Compound & Space group & Case & Theory & Result \\
\hline
Ni$_{15}$Sm$_6$As$_{10}$ & P6$_3$/m & - & r²SCAN+rVV10 & resistivity–mean free path product 27.7 10⁻¹⁶ Ω m²; product of bulk resistivity and mean free path along the most favourable axis 13.9 10⁻¹⁶ Ω m²; (ρλ)_max (worst axis) 55.2 10⁻¹⁶ Ω m²; spin polarization of the current (negative for minority spin) 0.00 %; plasma frequency anisotropy ω$_p$,max/ω$_p$,mid 2.3 \\
CdPdAs & I4/mmm & (116) surface & r2SCAN & electron work function 4.39 eV \\
IrRe$_3$Si$_4$ & R3 & - & r2SCAN & density ρ 13.22 g cm⁻³; energy above the convex hull of competing phases 68 meV per atom; E$_{coh}$ 6.43 eV atom⁻¹; DOS at E$_F$ 0.43 per eV per atom \\
HfPt$_3$O$_8$ & P2/m & - & HSE06 & net magnetization 0.00 Bohr magnetons per atom \\
Ru$_2$Ti$_3$O$_{11}$ & P$\bar{1}$ & - & r2SCAN & volume per atom 10.7 Å³/atom \\
Os$_5$Sc$_{15}$C$_{19}$ & P$\bar{1}$ & - & r²SCAN+rVV10 & ΔE$_f$ -0.55 eV atom⁻¹ \\
magnesium metaborate & I$\bar{4}$ & temperature: 300 & Boltzmann equation in r²SCAN & average lattice thermal conductivity at room temperature from the Boltzmann transport equation with r2SCAN 8.57 W/(m K); lowest principal lattice thermal conductivity at room temperature from the phonon Boltzmann equation with r2SCAN force constants 7.06 W/(m K); κ$_L$,max/κ$_L$,min at room temperature (r2SCAN, BTE) 1.32; mean ratio of phonon line width to phonon frequency at room temperature (DFT-BTE, r2SCAN) 5.04 %; ratio of coherence conductivity κ$_c$ to total lattice thermal conductivity κ$_L$ at room temperature (BTE with the r2SCAN functional) 6.00 % \\
Rh$_2$RbAs$_2$ & I4/mmm & - & r2SCAN & intrinsic resistivity at 300 K 23.9 micro-ohm cm \\
CaLi$_2$Se$_2$ & P$\bar{3}$m1 & - & r²SCAN+rVV10 & volume per atom 20.9 Å³/atom \\
Zr$_2$MgN$_3$ & I4/mmm & - & r2SCAN & K$_0$ 232 GPa \\
SnCaLi$_2$S$_4$ & I$\bar{4}$2m & - & r²SCAN+rVV10 & density ρ 2.97 g cm⁻³; energy above the convex hull of competing phases 46 meV per atom; E$_{coh}$ 4.03 eV atom⁻¹ \\
CeHfSbO6 & P312 & - & HSE06 & volume per atom 14.2 Å³/atom \\
Mg$_3$As$_2$Te$_2$Se$_4$ & R$\bar{3}$m & - & r²SCAN+rVV10 & net magnetization 0.00 Bohr magnetons per atom \\
CdZnAs4 & Pc & carriers: holes, per-atom: 0.05 & r2SCAN & superconducting T$_c$ at 0.05 holes/atom (r2SCAN) 6.6 K; anisotropic T$_c$ at a doping of 0.05 holes per atom (r2SCAN) 7.3 K; EPC constant λ at a p-type doping level of 0.05 holes/atom (r2SCAN) 0.84; ω$_{log}$ (r2SCAN, 0.05 holes/atom) 11.7 meV \\
ordered Mg$_{0.8}$Zn$_{0.2}$Se & R3m & - & r²SCAN+rVV10 & density ρ 3.66 g cm⁻³; energy above the convex hull of competing phases 30 meV per atom; E$_{coh}$ 3.56 eV atom⁻¹ \\
Lu$_2$Ba$_3$O$_6$ & R$\bar{3}$c & temperature: 300 & Boltzmann equation in PET-MAD, on a structure that the potential relaxed and DFT didn't & ratio of coherences' conductivity κ$_C$ to total lattice thermal conductivity at room temperature (Boltzmann equation, machine-learned force field) 15.95 %; relative weight of the four-phonon channel in the scattering of phonons that carry heat, from MLIP-based Boltzmann transport at room temperature 11.2 %; Λ$_{50}$ at room temperature (phonon BTE, MLIP) 16.1 nm; BTE-calculated a-axis lattice thermal conductivity κ$_L$ at room temperature using a machine learning potential (MLP) 2.27 W/(m K); lattice thermal conductivity κ$_b$ at room temperature from BTE calculations with an ML potential 2.27 W/(m K); κ$_L$,c(300 K) from MLIP + phonon BTE 4.60 W/(m K) \\
Ga$_4$Ag$_4$Ba$_3$ & Immm & (105) surface & r2SCAN & E$_{surf}$ 0.63 J m-2 \\
ordered Hf$_{0.75}$Zr$_{0.25}$O$_2$ & P1 & - & HSE06 & calculated energy gap 5.78 eV \\
Ti$_8$Be$_6$Pb$_2$Sr$_7$O$_{31}$ & P2 & - & r2SCAN & net magnetization 0.00 Bohr magnetons per atom \\
AgMg$_2$Li & Fm$\bar{3}$m & (100) surface & r2SCAN & E$_{surf}$ 0.90 J m-2 \\
Mg$_3$B$_4$O & R3m & - & r2SCAN & ΔE$_f$ -0.79 eV atom⁻¹ \\
Hf$_2$Si$_3$ & Pmmn & - & r²SCAN+rVV10, from the Fermi surface & average Drude plasma frequency 3.96 eV \\
TcWSiP & Pmm2 & (111) surface & r2SCAN & E$_{surf}$ 2.22 J m-2 \\
scandium tantalate & I$\bar{4}$m2 & - & r2SCAN & volume per atom 13.2 Å³/atom \\